DFT results

[DD-PBE0 on HSE06 geometries] zircon (ZrSiO₄), O vacancy, charge +1, spin 1/2, about Cs symmetry, nucleus: Zr with 7 O at 2.08 to 2.23 Å, 3.13 Å from the atom with the most spin (remark: this charge is never the stable one; the isotropic part is numerically unsure by about 3 MHz; the isotropic part lacks core polarization): isotropic hyperfine parameter a for zirconium-91 = 6.54 MHz
[r2SCAN on HSE06 geometries] monoclinic ZrO₂ (P2₁/c, no. 14), O-site C adjacent to Zr-site Sc, charge 0, spin 1/2, on the O site with 3 Zr at a mean 2.09 Å, about C1 symmetry, nucleus: Zr with 6 O at 2.11 to 2.29 Å and 1 C at 2.22 Å, 2.22 Å from the atom with the most spin (remark: this charge is never the stable one; the isotropic part is numerically unsure by about 3 MHz; the isotropic part lacks core polarization; in a test radical the isotropic part was over 25% off the all-electron value): isotropic hyperfine parameter a for zirconium-91 = -20.0 MHz
[PBEsol on HSE06 geometries] ordered Hf₀.₅Zr₀.₅O₂ (Pc, no. 7), O-site C adjacent to O-site N, polar orthorhombic phase, Hf and Zr in alternate (001) planes, charge 0, spin 1/2, on the O site with 2 Hf and 2 Zr at a mean 2.19 Å and the O site with 2 Hf and 2 Zr at a mean 2.19 Å, about C1 symmetry, nucleus: Zr with 6 O at 2.01 to 2.77 Å, 1 N at 2.17 Å and 1 C at 2.20 Å, 2.2 Å from the atom with the most spin (remark: the isotropic part is numerically unsure by about 3 MHz; the isotropic part lacks core polarization): isotropic hyperfine parameter a for zirconium-91 = 8.18 MHz
[r2SCAN on HSE06 geometries] wurtzite AlN (P6₃mc, no. 186), Al-site Ge adjacent to Al-site Zr, charge -1, spin 1/2, about Cs symmetry, nucleus: Zr with 4 N at 2.01 to 2.28 Å and 1 Ge at 2.60 Å, part of the defect and with the most spin (remark: hardly checked against measurements for such a metal; much of the isotropic part may be the PAW potential's error; the isotropic part is numerically unsure by about 3 MHz; the orbital term is left out, and may be large; the isotropic part lacks core polarization; in a test radical the isotropic part was over 25% off the all-electron value): isotropic hyperfine parameter a for zirconium-91 = 33.7 MHz
[r2SCAN on HSE06 geometries] α-quartz SiO₂, Si-site Sn adjacent to Si-site Zr, charge +1, spin 1/2, about C1 symmetry, nucleus: Zr with 6 O at 1.89 to 2.74 Å, part of the defect, 2.33 Å from the atom with the most spin (remark: the isotropic part is numerically unsure by about 3 MHz; the isotropic part lacks core polarization; in a test radical the isotropic part was over 25% off the all-electron value): isotropic hyperfine parameter a for zirconium-91 = 12.9 MHz
[HSE06] α-Al₂O₃, O-site F adjacent to Al-site Zr, charge +1, spin 1/2, about C1 symmetry, nucleus: Zr with 5 O at 1.99 to 2.16 Å and 1 F at 2.12 Å, part of the defect and with the most spin (remark: hardly checked against measurements for such a metal; much of the isotropic part may be the PAW potential's error; the isotropic part is numerically unsure by about 3 MHz; the orbital term is left out, and may be large; the isotropic part lacks core polarization): isotropic hyperfine parameter a for zirconium-91 = 135 MHz